First-principles data

α-cristobalite SiO2(101) with 4.9 Si-H per nm², etch step (*O)3SiH + HF(g) + H2O(g) → (*O)3SiF + H2(g) + H2O(g) (HF replacing H, with H2O as the proton's relay), A$_{cell}$ = 1.63 nm² by transition-state theory on HSE06-D3(BJ)//r2SCAN+rVV10 with a CCSD(T) cluster correction (remark: r2SCAN+rVV10 missed its lab check on barriers) → log10(k/s⁻¹) for barrier crossing from the adsorbed state at 25 °C -13.0, log10(k/s⁻¹) for barrier crossing from the adsorbed state at 250 °C -2.8, log10(k/s⁻¹) for barrier crossing from the adsorbed state at 600 °C 2.6
otherwise H-passivated Si(001) 2×1 strained +3.0% in plane, reaction Cl* + H* → HCl(g) (recombinative desorption) with one atom from each of two neighbouring top atoms that aren't dimerised (SiH-Cl and SiH-H), in-plane supercell area 2.51 nm² by transition-state theory on r2SCAN+rVV10 (remark: this method missed its lab check on barriers; a lower path may exist) → lg(k/s⁻¹) at 400 °C -2.8, lg(k/s⁻¹) at 600 °C 0.8, lg(k/s⁻¹) at 800 °C 3.1, lg(k/s⁻¹) at 1000 °C 4.7